GaTeCl [Pnnm], Ga-on-Te antisite, under the most favorable growth conditions for the defect
functional: r²SCAN+rVV10 with HSE06 band edges
remark: further charges may be stable; From another starting structure this defect rearranged the whole cell, so a lower form exists, its energies are upper limits, and its levels may be wrong
defect formation enthalpy with the Fermi energy at midgap: 1.65 eV

CsSbS₂(1 0 0) [P2₁/c], top layer Sb, then S
functional: r²SCAN+rVV10
Sb surface-atom displacement along the outward normal, referenced to the slab center: 0.00 Å

Ti₄TaC₄(0 0 1) [I4/m], top layer Ti₄TaC₄, then Ti₄TaC₄
functional: r²SCAN
direction-averaged surface stress (tensile positive): 3.9 N/m

T2-MgAl₂C₂, vacancy on the Al sublattice
functional: r²SCAN with HSE06 band edges
unpaired-electron count n_unp at a net charge of -2: 1
unpaired-electron count n_unp at a net charge of -3: 0.00

NaPrTe₂(2 1 0) [Fd3̄m], top layer Pr₀.₅Te₀.₅ (out of NaPrTe₂), then NaPr₀.₅Te₁.₅ (out of NaPrTe₂) and NaPrTe₂, from the bulk band edges
functional: HSE06
remark: 4f levels left out
electron affinity: 2.90 eV

BaTiO3 [C2221], interstitial H
functional: HSE06
remark: further charges may be stable
E(1+/0) - E_VBM: 3.51 eV
E_CBM - E(1+/0): 0.09 eV

WSb₂O₆ [P1̄]
functional: r²SCAN with HSE06 band edges
p-type pinning level above the valence band edge: 0.98 eV
n-type Fermi-level limit below the conduction band edge: -0.30 eV

sinoite (disilicon dinitride oxide), Al-for-Si substitution paired with a vacancy on the N sublattice
functional: HSE06
remark: Al_Si–v_N can rearrange into a lower defect; v_N can rearrange into a lower defect
association energy (Al_Si¹⁻ + V_N¹⁺ ⇌ (Al_Si–V_N)⁰, positive means attraction): 1.74 eV
association energy (Al_Si¹⁻ + V_N¹⁻ ⇌ (Al_Si–V_N)²⁻, positive means attraction): -0.57 eV